Simulation summary

Q: What does HSE give for the (11-20) surface of CoPt2Pd (R-3m) (4.1 Å film)?
A: The work function Φ is 4.62 eV.

Task: estimate the HSE result for the (010) Ag5Se6Sn surface (C2/m) (5.8 Å film).
Answer: work function Φ 5.09 eV

Task: estimate the HSE result for the (100) InPd7 surface (I4/mmm) (3.9 Å film).
Answer: work function Φ 4.93 eV

Task: estimate the r²SCAN result for the (11-20) Co2CuNi surface (R3m) (3.7 Å film).
Answer: work function Φ 4.28 eV

Q: What does LDA give for the (110) BiInSn surface (F-43m) (7.8 Å film)?
A: The work function Φ is 4.24 eV.

Task: estimate the GGA-PBEsol result for the (100) GaRh3 surface (Pmmn) (8.7 Å film).
Answer: work function Φ 4.95 eV

Task: estimate the TPSS result for the (100) Pb2S3Sn surface (Immm) (6.2 Å film).
Answer: work function Φ 4.17 eV

Task: estimate the GGA-PBEsol result for a (110)-oriented film of AlAuTa2 (about 8 Å thick).
Answer: work function Φ 4.60 eV